First-principles data

Calculations on interstitial H near the interface of SiO2 on Si0.75Ge0.25(110) strained to Si (8.5 Å into the Si0.75Ge0.25 from interface 2, bonded to 2 Si at charge +1, bonded to 1 Si at charge -1) with TASK (remark: one site in one model; a metastable level in HSE06; the same calculation in HSE06 missed its lab check) yield a transition level above valence band of Si0.75Ge0.25 (+1/0) of 0.58 eV and a transition level above valence band of Si0.75Ge0.25 (0/-1) of 0.08 eV.

With HSE, we obtain for near-interfacial V_O in Si$_{0.75}$Ge$_{0.25}$(001)/SiO$_{2}$/HfO$_{2}$ (Si$_{0.75}$Ge$_{0.25}$ pseudomorphic to Si) (0.1 Å into the amorphous SiO2 from interface 1, the upper (001) face of Si0.75Ge0.25 against SiO2, at a site bonded to 2 Si) (remark: one site in one model; one charge is only metastable; this method missed its lab check) a transition level above valence band of Si0.75Ge0.25 (-1/-2) of 1.21 eV, a transition level below conduction band of Si0.75Ge0.25 (-1/-2) of -0.29 eV, a transition level above valence band of amorphous SiO2 (-1/-2) of 5.42 eV, a transition level below conduction band of amorphous SiO2 (-1/-2) of 2.05 eV, a transition level above valence band of amorphous HfO2 (-1/-2) of 4.66 eV and a transition level below conduction band of amorphous HfO2 (-1/-2) of 0.89 eV.